{"compound": "Au₃Zn₁₃", "space_group": "Amm2", "method": "r²SCAN", "ρλ product along the least favorable axis [×10⁻¹⁶ Ω m²]": 10.6}
{"compound": "La4CoAu", "space_group": "C2/c", "method": "r²SCAN", "ΔHf [eV/atom]": -0.27}
{"compound": "F₆MgRe", "space_group": "R3̄", "method": "r²SCAN", "μ_0M_s [T]": 0.33}
{"compound": "C₇H₇BrN₂S", "space_group": "P1̄", "method": "r2SCAN+rVV10", "electron DOS effective mass [m0]": 5.4, "conduction band effective density of states Nc at 300 K [cm^-3]": 3.1e+20, "energy separation to the next conduction band [eV]": 0.12, "mh* [m0]": 6.5, "hole DOS mass mdh [m0]": 8.5, "effective valence band density of states (300 K) [cm^-3]": 6.2e+20}
{"compound": "filled skutterudite Fe₄P₁₂Th", "method": "GW (G0W0 from r2SCAN)", "calculated bandgap [eV]": 0.97}
{"compound": "NaPo₂Sb", "space_group": "C2/c", "method": "r2SCAN+rVV10", "partial DOS of Sb 5s states at EF per eV and Sb atom": 0.007, "partial DOS of Sb 5p states at EF per eV and Sb atom": 0.013, "partial DOS of Po 6p states at EF per eV and Po atom": 0.019}
{"compound": "hexagonal close-packed Li", "method": "r²SCAN", "interstitial electron count per f.u.": 0.83}
{"compound": "ordered La₂Ge₀.₅Si₀.₅", "space_group": "C2/c", "method": "r²SCAN", "nearest-neighbour bond length d(La–Si) [angstrom]": 3.13, "nearest-neighbour bond length d(La–Ge) [angstrom]": 3.17}